Simulation summary

In5Sn (space group R32, #155), (10-10)-oriented surface, thickness t = 4.9 Å / DFT (PBEsol) / work function 4.16 eV
Y3Pt2Si3 (space group Cmcm, #63), (010)-oriented surface, thickness t = 10.3 Å / hybrid DFT (HSE06) / work function 3.25 eV
SrLaCo (space group Cmcm, #63), (001)-oriented surface, thickness t = 3.9 Å / DFT (PBEsol) / work function 2.39 eV
MgHf2Ni4Al (space group P-3m1, #164), (10-10)-oriented surface, thickness t = 10.7 Å / DFT (PBEsol) / work function 3.95 eV
BaSrPdAg (space group F-43m), (110) surface, 16.2 Å film / MS1 / work function 2.09 eV
BaAuO2 (space group R-3m), (10-10) surface, 10.9 Å film / DFT (r2SCAN) / work function 4.59 eV
Sc4FeCo3, (100) slab, thickness ≈ 9 Å, indexed as {110} in the underlying cubic cell, Ni substituted for the outermost Co / hybrid DFT (HSE06) / work function 3.84 eV
UMn4P2 (space group P4_2/mnm, #136), (001)-oriented surface, thickness t = 7.1 Å / DFT (r2SCAN) (remark: doubtful) / work function 3.85 eV
Pd2AgGa, (110) slab, ~8 Å thick, outermost Ag replaced by Cd / DFT (r2SCAN) / work function 4.44 eV
Co5GeSi4 (space group P4/m), (110) surface, 13.6 Å film / DFT (r2SCAN) / work function 4.66 eV
SrAgCu, (11-20) slab, roughly 11 angstroms thick / hybrid DFT (HSE06) / work function 3.01 eV
Sr2MnO3F (space group P4/nmm), (100) surface, 5.7 Å film / DFT (PBEsol) (remark: not the ground state) / work function 2.46 eV
Ta2AuAl (space group P4mm, #99), (110)-oriented surface, thickness t = 6.0 Å / DFT (r2SCAN) / work function 4.57 eV
Zr2Ni4InGa (space group P-3m1, #164), (11-20)-oriented surface, thickness t = 10.4 Å / SOGGA / work function 4.32 eV
KNa2P, (110) film, about 8 Å thick (on the ordered crystal's own axes), with Ag for the outermost Na / PBEsol+D3(BJ) / work function 3.38 eV
Y6Al2N (space group Fm-3m, #225), (111)-oriented surface, thickness t = 16.4 Å / DFT (PBEsol) / work function 3.56 eV
vanadium tetraphosphide (space group C2/c, #15), (001)-oriented surface, thickness t = 5.4 Å / DFT (LDA) / work function 5.31 eV
CuAuSn (space group F-43m), (110) surface, 6.4 Å film / TM / work function 4.46 eV
ε1-Cu3Ge (space group Pmmn), (001) surface, 4.5 Å film / hybrid DFT (HSE06) (remark: doubtful) / work function 4.73 eV; vs expt.: Cu3Ge (ε1 (orthorhombic), Pmmn): work function = 4.47 eV (film, epitaxial on c-plane sapphire, twinned, average over surface, KPFM)
Rh3Cu (space group R-3m, #166), (11-20)-oriented surface, thickness t = 4.0 Å / hybrid DFT (HSE06) / work function 4.02 eV
YRh2As2 (space group P4/nmm, #129), (100)-oriented surface, thickness t = 4.2 Å / hybrid DFT (HSE06) / work function 4.27 eV
OsO2Cl2, substitutional fluorine impurity at the chlorine site in a sheet, sublattice concentration 1/8 / DFT (r2SCAN) (remark: doubtful: the cells may be in different spin or electronic states, so their differences needn't come from the stated change) / work function 7.14 eV
Co2Ag3Al3 (space group Cm, #8), (010)-oriented surface, thickness t = 4.3 Å / DFT (PBEsol) / work function 4.22 eV
PtCu2 (space group I41/amd), (101) surface, 10.9 Å film / DFT (r2SCAN) / work function 4.98 eV